DFT results

Nb2TcRhAs2(10-1) slab [P21/m, No. 11]
functional: RPBE
adsorption energy of whole N2 in RPBE: -0.45 eV

CaBeZnAs2 [P-3m1, No. 164]
functional: the study of doping limits (r2SCAN+rVV10, against HSE06's band edges)
p-type doping limit above the valence-band top: -1.18 eV
n-type doping limit below the conduction-band bottom: 0.22 eV

lanarkite (dilead oxide sulfate), hydrogen interstitial (H(i))
functional: r2SCAN, against HSE06's band edges
interstitial hydrogen's donor level below the conduction-band bottom: 1.22 eV
defect's acceptor level, above the valence-band top: 3.08 eV
defect's deepest level, from the nearer band edge: 1.22 eV

NaLa8H8S6 [R3m], (0001) surface
functional: DFT-r2SCAN
surface energy: 0.52 J/m²

Yb3Ag2Te4 [F-43m]
functional: r2SCAN+rVV10
volume: 28.2 Å³ per atom

LiLaGe [P-62m], (11-21) surface
functional: DFT-PBE
surface energy: 0.86 J/m²

CuP4Se3Cl [P21/c]
functional: r2SCAN+rVV10
net moment: 0.00 μB per atom

Li2HfO3 [C2/c]
functional: r2SCAN with spin-orbit coupling, ΔSCF scaled to measurement
energy of Bi³⁺'s A band in absorption: 3.97 eV

Ca2NdMg4Ge4 [C2/m, No. 12]
functional: DFT-r2SCAN
remark: 4f moments left out
net moment: 0.00 μB per atom

33 nm of Si with 3×10²⁰ cm⁻³ As on 5×10¹⁸ cm⁻³ B, after 0.0056 s at 1250 °C with 5 times the interstitials
functional: r2SCAN solubility by mass action in a pair-diffusion simulation
active dopant at the surface: 22.2 10¹⁹ cm⁻³

LiZrGa2(101) slab [P4/mmm, No. 123]
functional: r2SCAN+rVV10
surface energy: 1.81 J/m²

ScNiSi2 [Cmcm, No. 63]
functional: DFT-r2SCAN
density: 4.51 g/cm³
energy above competing phases: -11 meV/atom
cohesive energy: 5.28 eV/atom
states at Fermi level: 0.36 per eV per atom

BaAgGe [P63/mmc]
functional: DFT-PBE
energy of formation: -0.41 eV per atom

LaAuSn(10-12) slab [P63mc, No. 186]
functional: DFT-r2SCAN
surface energy: 0.89 J/m²

VSb2 (vanadium diantimonide) [I4/mcm, No. 140]
functional: DFT-PBE
density: 8.00 g/cm³
energy above competing phases: 36 meV/atom
cohesive energy: 3.65 eV/atom
states at Fermi level: 0.92 per eV per atom

magnesium-doped GaAs with a dopant concentration of 10^17.3 cm⁻³, grown at 600 °C and anion share 0
functional: VASP (PBEsol with hybrid band edges)
log10 of the holes per cm³: 17.27
acceptor level: 0.0203 eV
log10 of the compensating charge per cm³: 14
supersaturation: -0.104 eV